the (100) RaBiO2I surface (space group Cmcm, #63) (6.2-Å-thick slab) was studied in HSE06, where its calculated electronic band gap equals 3.56 eV. Within HSEsol, the (10-10) surface of GaAl2As3 (space group P63mc) (6.9 Å film) is found to have a calculated electronic band gap of 2.06 eV. ScO2 (space group C2/m) was studied in GW (G0W0 from PBE), where its calculated electronic band gap equals 5.46 eV. Within LDA, the (100) Mg2SSe surface (space group Pmmn, #59) (3.8-Å-thick slab) is found to have a calculated electronic band gap of 1.82 eV. Within HSE06, Y9Al3SO2 (space group P-3m1, #164) is found to have a calculated electronic band gap of 0.00 eV. the (10-11) Rb2Sb2Al2O7 surface (space group P-3m1, #164) (12.7-Å-thick slab) was studied in HSE06, where its calculated electronic band gap equals 3.20 eV. Within r2SCAN+rVV10, TiMnSe4 (space group C2/m, #12) is found to have a calculated electronic band gap of 0.00 eV. Within HSE06, the (001) NbWB surface (space group Cmcm, #63) (7.9-Å-thick slab) is found to have a calculated electronic band gap of 0.00 eV. Within BEEF-vdW, the (100) wurtzite-derived beryllium silicon nitride surface (7.5-Å-thick slab) is found to have a calculated electronic band gap of 2.51 eV. The (010) surface of AgTeI (space group C2/m) (10.5 Å film) was studied in LDA, where its calculated electronic band gap equals 0.00 eV. Within HISS, In8Sn3 (space group C2/m, #12) is found to have a calculated electronic band gap of 0.00 eV. the (11-20) RbMgRhCl6 surface (space group P312, #149) (6.2-Å-thick slab) was studied in HSE06, where its calculated electronic band gap equals 2.63 eV. A 2D sheet of InGa3Se3S (space group Pm, #6) (2L) was studied in HSE06+D3, where its calculated electronic band gap equals 2.41 eV. Within PBEsol+D3, a 2D sheet of InAlCl6 (space group C2, #5) (1L) is found to have a calculated electronic band gap of 3.92 eV. Within HSE06, the (110) SrNiSi surface (space group P213, #198) (8.8-Å-thick slab) is found to have a calculated electronic band gap of 0.00 eV. Within TM, CsAuS (space group Cmcm, #63) is found to have a calculated electronic band gap of 1.82 eV.